gaseous MoCl5(NHMe2), name: pentachloro(dimethylamine)molybdenum by G0W0@ωB97X-D3(BJ)//ωB97X-D3(BJ) (remark: not checked against measurements) -> binding energy of occupied level 19 counted down from the HOMO, degenerate levels counted once 18.0 eV, binding energy of occupied level 20 counted down from the HOMO, degenerate levels counted once 22.2 eV, binding energy of occupied level 21 counted down from the HOMO, degenerate levels counted once 23.8 eV, binding energy of occupied level 22 counted down from the HOMO, degenerate levels counted once 24.3 eV, binding energy of occupied level 23 counted down from the HOMO, degenerate levels counted once 24.8 eV, binding energy of occupied level 24 counted down from the HOMO, degenerate levels counted once 25.4 eV
non-crystalline In–Ga–Zn oxide with [In]:[Ga]:[Zn] = 3:2:1, O atom (bonded to 2 In and 2 Ga; 3.71 Å from the defect) at an O vacancy holding two H (charge 0; as two H on metals; the missing O was bonded to 2 In and 1 Ga; nearest metals Ga at 2.0 Å, In at 2.0 Å, In at 2.2 Å, Ga at 3.2 Å and Ga at 3.4 Å) by r²SCAN (remark: such values missed their lab check; a learned potential made the glass) -> ¹⁷O quadrupole coupling C_Q (eQV_zz/h) -2.07 MHz, EFG asymmetry parameter η 0.58
t-phase ZrO$_{2}$ (P42/nmc) with 18.8% Pr (cation-site basis) and 4.69% compensating O vacancies (O-site basis), zero stress, one Zr$_{26}$Pr$_{6}$O$_{61}$ special quasirandom structure (SQS) by DFT-LDA (remark: not checked against measurements; the tetragonal cell is distorted, and is tetragonal only on average; nearer to cubic than to tetragonal) -> one third of the trace of the optical dielectric tensor 5.35
non-crystalline In–Ga–Zn oxide with [In]:[Ga]:[Zn] = 2:1:3, O atom (bonded to 2 In, 1 Ga and 1 Zn at 1.84 to 2.29 Å), non-defective cell, melt-quench realization 5 by r²SCAN (remark: such values missed their lab check; a learned potential made the glass) -> ¹⁷O quadrupole coupling C_Q (eQV_zz/h) -2.27 MHz, EFG asymmetry parameter η 0.59
BBr$_{3}$ + CH$_{3}$CH$_{2}$OH → BBr$_{2}$OCH$_{2}$CH$_{3}$ + HBr (gas-phase protonolysis) by transition-state theory with Eckart tunneling on ωB97M-V//ωB97X-D3(BJ) (remark: this method missed its lab check on rates) -> base-10 logarithm of the limiting high-pressure rate constant k$_{∞}$ in cm³ molecule⁻¹ s⁻¹ at 100 °C -15.1, base-10 logarithm of the limiting high-pressure rate constant k$_{∞}$ in cm³ molecule⁻¹ s⁻¹ at 200 °C -15.1, base-10 logarithm of the limiting high-pressure rate constant k$_{∞}$ in cm³ molecule⁻¹ s⁻¹ at 300 °C -15.0, base-10 logarithm of the limiting high-pressure rate constant k$_{∞}$ in cm³ molecule⁻¹ s⁻¹ at 400 °C -14.9
product complex of the gas-phase ligand exchange Ti(N(CH3)2)2Cl2 + Si2H6 → TiH(N(CH3)2)Cl2 + CH3N(CH3)SiH2SiH3, calculated as a singlet by PW6B95-D3(BJ)//ωB97X-D3(BJ) (remark: not checked against measurements) -> enthalpy at 298 K with respect to the infinitely separated reactants 21.2 kJ/mol
gaseous MoEtCl3, name: trichloro(ethyl)molybdenum by G0W0@ωB97X-D3(BJ)//ωB97X-D3(BJ) (remark: not checked against measurements) -> binding energy of occupied level 13 counted down from the HOMO, degenerate levels counted once 15.2 eV, binding energy of occupied level 14 counted down from the HOMO, degenerate levels counted once 16.0 eV, binding energy of occupied level 15 counted down from the HOMO, degenerate levels counted once 20.7 eV, binding energy of occupied level 16 counted down from the HOMO, degenerate levels counted once 24.5 eV, binding energy of occupied level 17 counted down from the HOMO, degenerate levels counted once 24.7 eV
MgO (Fm-3m), Al on Mg's site next to B on Mg's site, charge +1, spin 1/2, about Cs symmetry, nucleus: O with 1 B at 1.53 Å and 5 Mg at 2.09 to 2.38 Å, 1.53 Å from the atom with the most spin by DD-PBE0 on HSE06 geometries -> a$_{iso}$(¹⁷O) -60.2 MHz, axial component of the ¹⁷O hyperfine tensor, (A∥ − A$_{iso}$)/2 -6.27 MHz, ¹⁷O quadrupolar coupling constant C$_{Q}$ -4.31 MHz, site spin magnetisation (Voronoi-cell integration) 0.044 electrons
ZrSi$_{2}$ (zirconium disilicide) (Cmcm, no. 63), free-standing [001] nanowire (d = 1.32 nm), modeled as a periodic Zr$_{10}$Si$_{20}$ cell of 30 atoms by r²SCAN (remark: this method missed its lab check on elements' work functions) -> work function 3.68 eV
the reaction Ir(cod)(Cp)* → Ir(cyclo[CCHCHCHCH])(cod)* + H* on Ir(211) precovered with 5.5 H per nm², 1.82 nm² cell, cod: 1,5-cyclooctadiene by optB88-vdW//rev-vdW-DF2 (remark: the same calculation in rev-vdW-DF2 missed its lab check on clean surfaces' barriers; the barrier may be far too high, as the path may not begin at the reactant's lowest pose) -> apparent activation energy relative to the gas-phase reactant -1.65 eV
ZnF$_{2}$(110), reaction Zn(OiPr)* + F* → Zn vacancy + ZnF(OiPr)(g) at a top Zn atom (originally bonded to 5 F), 1.65 nm^2 surface supercell by rev-vdW-DF2//r2SCAN+rVV10 (remark: not checked against measurements) -> energy to desorb the etch product 3.65 eV
Co (Fm-3m), (243) surface, unreconstructed, vicinal to (111) by RPBE on rescaled PBEsol geometries (remark: not checked against measurements) -> surface energy σ 2.13 J m-2 [measured: Co (Fm-3m): mean surface energy 1.95 J/m² (solid-vapour, near melting point)]
a regular Si-O bond near the interface of orthorhombic HfO2(100) on amorphous SiO2, 0.6 Å into the amorphous SiO2 from interface 1, total charge 0, reaction: Si-O + H2 → Si-H + H-O by HSE (remark: one path at one site in one model; may include a change elsewhere in the stack; not checked against measurements) -> IS energy referenced to the separated reactants, neutral site and gas-phase H$_{2}$ -0.02 eV, E$_{TS}$ − E(site⁰) − E(H$_{2}$, gas) 2.78 eV, E$_{FS}$ relative to neutral site + H$_{2}$(g) 2.15 eV
bare Rh(111), band of the symmetric Rh-C stretch of CH bonded to two C and Rh (mixed with the skeletal bend at CH bonded to two C and Rh; 2 modes per cell) at the reacting site after the step RuCp2 → Ru(C5H5)* + C5H5*, 1.0 nm² cell by r2SCAN+rVV10 (remark: such values missed their lab check in r2SCAN+rVV10; the product may have lower forms) -> harmonic wavenumber of the lowest mode in the band 362 cm-1, upper end of the band's harmonic frequency range 389 cm-1
wurtzite aluminium nitride (P6$_{3}$mc, no. 186), Ge–Hf defect pair (Ge$_{Al}$–Hf$_{Al}$), most stable geometry for each charge state by r²SCAN (remark: not checked against measurements) -> relaxation volume for q = -2, E$_{F}$ at the VBM 17.8 Å3, charge-state -2 relaxation volume, Fermi level pinned to the conduction band edge 4.3 Å3, formation energy shift per percent of tensile biaxial (001) strain, q = -2, at E$_{F}$ = E$_{V}$ -511 meV/%, rate of change of the formation energy with uniaxial-stress tensile strain along [100], q = -2, Fermi energy at the valence band edge, lowest value over orientations -188 meV/%, maximum strain derivative of the defect formation energy over orientations, uniaxial tension along [100], charge state -2, Fermi level at the VBM -170 meV/%
non-crystalline In–Ga–Zn oxide with [In]:[Ga]:[Zn] = 2:3:1, O atom (neighbours Ga at 1.84 Å (which has 4 O), Ga at 1.91 Å (5 O), In at 2.37 Å (5 O), In at 2.39 Å (6 O); 3.91 Å from the defect) at an O vacancy holding one H (charge -1; as H on metal; the missing O was bonded to 2 In, 1 Ga and 1 Zn; nearest metals In at 1.7 Å, Zn at 2.2 Å, Ga at 2.3 Å, In at 3.1 Å and Ga at 3.4 Å) by r2SCAN ΔSCF (remark: not checked against measurements; a learned potential made the glass; it may ionize in a larger cell; metals trap two of the electrons, and in HSE06 such forms are almost never as stable as charge +1; without the cell's charged background, about 0.2 eV higher per unit of positive charge) -> XPS chemical shift ΔE$_{b}$ of the O 1s level relative to its mean in the defect-free film 0.35 eV